Computed values

r²SCAN+rVV10 predicts that C₇H₁₂Cl₃CuNO (space group P1̄) has an electron mass (along c) of 7.8 m_e. r2SCAN gives ReCs₅O₆ (space group C2/m) an electron density of states mass of 1.8 m_e, an effective density of conduction states at 300 K of 6.1e+19 per cm³, a distance to the next conduction band of 0.19 eV, a hole mass of 6.1 m_e, a hole density of states mass of 9.3 m_e and an effective density of valence states at 300 K of 7.1e+20 per cm³. r²SCAN+rVV10 gives C₁₄H₆Ag₂N₂O₁₀U (space group P1̄) an electrons per atom (filled shells, C 2p) of 2.5, a band centre from the valence band top (filled shells, C 2p) of -5.64 eV, an electrons per atom (filled shells, O 2p) of 4.6, a band centre from the valence band top (filled shells, O 2p) of -3.53 eV, an electrons per atom (filled shells, N 2p) of 3.5 and a band centre from the valence band top (filled shells, N 2p) of -4.59 eV. r²SCAN+rVV10 shifted to the HSE06 gap predicts that orthoboric acid (space group P3₂) has an onset of direct absorption at 1 per μm of 9.16 eV, a calculated onset above band gap of 0.98 eV, an onset of direct absorption at 10 per μm of 9.72 eV, a direct absorption at 589 nm of 0.00 per μm and an efficiency of an ideal solar cell 0.5 μm thick by direct absorption of 0.0 %. r²SCAN+rVV10 predicts that C₁₀H₁₀Cu₂O₁₂ (space group P2₁/c) has an electron mass (at 5° from c) of 4.9 m_e and an electron mass (at 5° from the normal to the bc plane) of 34 m_e. r²SCAN+rVV10 gives Cd₂K₃Cl₇ (space group I4/mmm) a hole mass (in the ab plane) of 1.4 m_e and a hole mass (along c) of 21 m_e. r2SCAN gives Ir₃SrGe₂ (space group P6/mmm) a mean Bader basin volume (Sr) of 17.1 Å³, a mean Bader basin volume (Ir) of 20.9 Å³ and a mean Bader basin volume (Ge) of 13.3 Å³. r²SCAN shifted to the HSE06 gap gives EuCrO₅H (space group P2₁/c) a refractive index at 589 nm (along b) of 2.07, a refractive index at 589 nm (at 10° from a) of 2.09 and a refractive index at 589 nm (nearly perpendicular to the ab plane) of 2.13. r²SCAN+U shifted to the HSE06 gap gives Fe₃CrSb₂P₆O₂₄ (space group R3) an onset of direct absorption at 1 per μm of 3.58 eV, a calculated onset above band gap of 0.05 eV, an onset of direct absorption at 10 per μm of 4.32 eV, a direct absorption at 589 nm of 0.00 per μm and an efficiency of an ideal solar cell 0.5 μm thick by direct absorption of 0.8 %. r²SCAN shifted to the HSE06 gap predicts that AgInSe₂O₆ (space group Pnma) has a refractive index at 589 nm (along a) of 1.87, a refractive index at 589 nm (along b) of 1.97 and a refractive index at 589 nm (along c) of 1.93. r2SCAN predicts that V2Mo2C3 (space group C2/m) has an interband ε2 (3 eV) of 18 and an interband ε2 (5 eV) of 12. r2SCAN gives CsLiBaP2O7 (space group P21/c) a mean Bader charge (Cs) of 0.91 e, a mean Bader charge (Li) of 0.91 e, a mean Bader charge (Ba) of 1.67 e, a mean Bader charge (P) of 3.85 e and a mean Bader charge (O) of -1.60 e. HSE06 predicts that C9H20O4S2 (space group P-1) has a calculated least direct gap of 7.27 eV and a calculated band gap with spin-orbit coupling of 7.25 eV. r2SCAN gives ScCo4Cu (space group F-43m) a nearest neighbours (Co–Co) of 2.38 Å, a nearest neighbours (Co–Cu) of 2.79 Å and a nearest neighbours (Sc–Co) of 2.79 Å. r²SCAN+rVV10 gives BiGaMg (space group Pnma) a states at Fermi level with spin-orbit coupling of 0.16 per eV per atom. r2SCAN predicts that ZrCu₂SeS₂ (space group C2/m) has an electron effective mass of 0.81 electron masses.